{"formula": "K2ScSbSe4", "sg": "R-3m", "case": "neutral Sc vacancy", "xc": "r2SCAN+rVV10", "ΔM_tot per vacancy [μB]": 0.00}
{"formula": "Sr₂MgN₂", "sg": "I4/m", "xc": "r2SCAN+rVV10", "magnetization M [μ_B/atom]": 0.00}
{"formula": "(100)-oriented Pd₄S surface", "sg": "P4̄2₁c", "xc": "r²SCAN", "work function [eV]": 5.11}
{"formula": "CsDyRh₄Ge₄", "sg": "P4/mmm", "xc": "r²SCAN", "mean atomic volume [Å³ per atom]": 21.3}
{"formula": "(111)-oriented Co₅Si surface", "sg": "P4/mmm", "xc": "r²SCAN", "surface energy [J/m2]": 2.36}
{"formula": "Cs₂Ti₂O₅", "sg": "C2/m", "xc": "r²SCAN", "mean atomic volume [Å³ per atom]": 18.0}
{"formula": "Mn₇Fe₅Ge₆", "sg": "Amm2", "xc": "r²SCAN", "magnetization M [μ_B/atom]": 1.81}
{"formula": "BaAg₂SiSe₄", "sg": "I222", "xc": "a fit to the RPA's screening (on r2SCAN's bands)", "range-separation parameter [Å⁻¹]": 1.24}
{"formula": "Sr₂ZnO₃", "sg": "Immm", "xc": "r2SCAN+U", "mean atomic volume [Å³ per atom]": 14.9}
{"formula": "BaO₃", "sg": "P4̄2₁m", "xc": "r2SCAN+rVV10", "magnetization M [μ_B/atom]": 0.00}
{"formula": "La₃Co₄Si₂B₂Br", "sg": "I4̄m2", "xc": "r²SCAN", "area-averaged γ of the equilibrium crystal shape (ECS) [J/m2]": 0.82, "surface area fraction of the dominant form on the equilibrium crystal shape [%]": 59, "flatness of the Wulff construction": 3.05, "elongation ratio of the Wulff shape": 1, "degree of sphericity of the equilibrium crystal habit": 0.76, "energy of formation for a particle 5 nanometres in size [eV/atom]": -0.565}
{"formula": "Nb5Ge4", "sg": "P63/mcm", "xc": "r²SCAN", "shear modulus μ [GPa]": 81, "modulus of elasticity [GPa]": 211}
{"formula": "Al₄TiO₈", "sg": "C2/m", "xc": "r²SCAN", "magnetization M [μ_B/atom]": 0.00}
{"formula": "BaSrCdMoO₆", "sg": "P2₁", "xc": "HSE", "calculated minimum vertical gap between the valence and conduction bands [eV]": 3.90}
{"formula": "LaScGeTe", "sg": "P4₂/mmc", "xc": "r²SCAN", "density [g/cm^3]": 5.58, "signed distance to the hull of all other phases (positive above) [meV per atom]": 150, "crystal binding energy relative to isolated atoms [eV/atom]": 4.76, "Fermi-level density of states [per eV per atom]": 0.13}
{"formula": "Cs₈Li₅Cu₃Te₈", "sg": "Pm", "xc": "HSE06+D3", "calculated minimum vertical gap between the valence and conduction bands [eV]": 2.32, "calculated band-gap energy (incl. SOC) [eV]": 2.25, "density [g/cm^3]": 4.79, "signed distance to the hull of all other phases (positive above) [meV per atom]": 38}